{"compound": "2H-AlN", "system": "Hf_Al center", "method": "DD-RSH-CAM", "remark": "further charges may be stable", "(0/+1) CTL above the VBM [eV]": 5.62, "(0/+1) CTL below the CBM [eV]": 0.85, "(-1/0) CTL above the VBM [eV]": 6.27, "(-1/0) CTL below the CBM [eV]": 0.20}
{"compound": "LiCaP3O9", "space_group": "P-1", "system": "neutral Li vacancy, Li-rich", "method": "r2SCAN", "ΔEf without atomic relaxation [eV]": 6.82, "change in total magnetic moment [μ_B]": 1}
{"compound": "Y3InO6", "space_group": "R-3, No. 148", "system": "V_In center, 3b (0, 0, 0.5)", "method": "HSE06", "(-3/-2) CTL above the VBM [eV]": 1.63, "(-3/-2) CTL below the CBM [eV]": 3.57}
{"compound": "alpha-NaFeO2-type SrHfN2(10-14) surface", "system": "N-terminated, with SrHf beneath", "method": "r2SCAN", "direction-averaged surface stress (tensile positive) [N/m]": 2.3}
{"compound": "PbZrO3(100) surface", "space_group": "Amm2, No. 38", "system": "PbO-terminated, with ZrO2 beneath and, on the other side, ZrO2-terminated, with PbO beneath", "method": "r2SCAN", "avg. surface energy γs [J/m^2]": 0.92, "isotropic part of the mean tensile surface stress [N/m]": 1.3}
{"compound": "Mg3WN4", "space_group": "Pmn21, No. 31", "system": "V_N center, 2a (0, 0.14, 0.6)", "method": "r2SCAN with HSE06 band edges", "remark": "further charges may be stable", "no. of unpaired e⁻ (charge +2)": 1, "no. of unpaired e⁻ (charge +1)": 0.00, "no. of unpaired e⁻ (charge 0)": 1, "no. of unpaired e⁻ (charge -1)": 2, "no. of unpaired e⁻ (charge -2)": 1}
{"compound": "Ti2O3", "space_group": "Immm", "system": "(101) surface, ending in Ti over O, from the bulk band edges", "method": "r2SCAN+U", "ionization energy [eV]": 2.75}
{"compound": "CaFe2Cl6", "space_group": "C2/m, No. 12", "method": "r2SCAN+U+rVV10", "average volume per atom [A^3/atom]": 23.6}
{"compound": "diamond cubic Si", "space_group": "Fd-3m, No. 227", "system": "(N_Si + C_i) complex", "method": "HSE06", "remark": "shallow levels aren't counted", "upper limit of the stable charge-state range [e]": 1, "lowest charge at which the defect is stable [e]": -1}
{"compound": "cuprite Cu2O", "system": "Ni_i diffusion, charge state +1, unpaired electrons: 1", "method": "CCSD(T) embedded in RPA+", "remark": "The program warned of embedding_open_shell_cut; this method missed its lab check", "ΔEm for three-dimensional migration [eV]": 0.35}
{"compound": "α-SnO", "space_group": "P4/nmm, No. 129", "system": "dilute Ti_Sn center", "method": "r2SCAN+rVV10", "solution energy E_sol at solute saturation [eV]": 2.59, "relaxation volume ΔV_rel [Å³ per solute atom]": -7.3, "impurity moment μ_imp [μ_B]": 0.5, "strongest solute–vacancy binding energy among neighboring sites [eV]": 1.07}
{"compound": "211 MAX phase Nb2AlC", "system": "dilute Cu impurity", "method": "r2SCAN", "remark": "it replaces Al", "solution energy E_sol at solute saturation [eV]": 1.44, "relaxation volume ΔV_rel [Å³ per solute atom]": 2.0}
{"compound": "zinc-blende MgSe", "space_group": "F-43m, No. 216", "system": "Sc_Mg center, growth conditions most conducive to defect formation", "method": "r2SCAN+rVV10 with HSE06 band edges", "remark": "further charges may be stable", "E_f(q = +1, EF = E_VBM) [eV]": -1.74}
{"compound": "MgCdTe2", "space_group": "R3m", "system": "(01-18) surface, ending in MgCdTe2 over MgCdTe2, from the bulk band edges", "method": "r2SCAN+rVV10", "conduction band minimum below the vacuum level [eV]": 3.92}
{"compound": "L21 Pd2HfSn(100) surface", "system": "terminated by a half layer of Pd, with HfSn beneath", "method": "r2SCAN", "direction-averaged surface stress (tensile positive) [N/m]": 2.2}
{"compound": "Fe3Ge2(10-11) surface", "space_group": "R-3m, No. 166", "system": "FeGe-terminated, with Ge beneath", "method": "r2SCAN", "direction-averaged surface stress (tensile positive) [N/m]": 1.8}